formula & case & theory & remark & E_A (Arrhenius) for volatile product desorption at 250 °C [eV] & log10 of the desorption rate constant of the gaseous product in s⁻¹ at 250 °C \\
\hline
methylated amorphous SiO2 with 2.8 Si-CH3/nm² and 1.4 OH/nm² (model of SiOCH) & reaction [C4H11O3Si]* + Ru(tmm)(CO)3 → [C4H11O3Si]Ru(tmm)(CO)2* + CO (Ru(tmm)(CO)3 = tricarbonyl(trimethylenemethane)ruthenium) at a full inhibitor layer of butyltrihydroxysilane (bound by Si(nBu)(OH)3 → SiC4H11O3* + H*; 2.8 per nm²), 1.45 nm² cell, gas at 10 Pa & transition-state theory on optB88-vdW//r2SCAN+rVV10 & not checked against measurements; one patch of a glass that a learned potential made; the slab may have a lower form; with estimated vibrations & 0.17 & 12.4 \\